First-principles data

Compound, Case, Method, Remark, Bond cleavage energy at 0 K [eV]
gas-phase bond fission of MnO2F yielding MnO2 + F, -, B2GP-PLYP-D3(BJ)//ωB97X-D3(BJ), not checked against measurements; a ground state's spin is unsure; spin-contaminated, 4.75
gas-phase bond fission of GaCl2I yielding GaCl2 + I, -, PBE0-D3(BJ)//ωB97X-D3(BJ), not checked against measurements, 2.90
gas-phase bond fission of SbF2Cl yielding SbF2 + Cl, -, CCSD(T)//ωB97X-D3(BJ), not checked against measurements, 3.62
the gas-phase dissociation SnH3F → SnH3 + F, -, B2GP-PLYP-D3(BJ)//ωB97X-D3(BJ), not checked against measurements, 5.00
gas-phase bond fission of GeH(NH2) yielding Ge(NH2) + H, -, PBE0-D3(BJ)//ωB97X-D3(BJ), not checked against measurements, 2.82
the gas-phase dissociation Ni(C2H4)(CO) → Ni(C2H4) + CO, -, PBE0-D3(BJ)//ωB97X-D3(BJ), not checked against measurements, 2.09
gas-phase bond fission of BO2 yielding BO + O, -, r2SCAN-D4//ωB97X-D3(BJ), not checked against measurements, 5.79
gas-phase dissociation BMe2Et → BMeEt + CH3, -, ωB97M-V//ωB97X-D3(BJ), not checked against measurements, 4.47
gas-phase dissociation GeH2(thf) → GeH2 + THF, thf: tetrahydrofuran, ωB97M-V//ωB97X-D3(BJ), not checked against measurements, 0.75
gas-phase dissociation Sn(iPr)(NMe2)3 → Sn(iPr)(NMe2)2 + NMe2, -, ωB97M-V//ωB97X-D3(BJ), not checked against measurements, 2.53
the gas-phase dissociation GaMe2(AsH3) → GaMe(AsH3) + CH3, -, B2GP-PLYP-D3(BJ)//ωB97X-D3(BJ), not checked against measurements, 1.49
gas-phase bond fission of GeF(NH2)2 yielding Ge(NH2)2 + F, -, B2GP-PLYP-D3(BJ)//ωB97X-D3(BJ), not checked against measurements, 3.26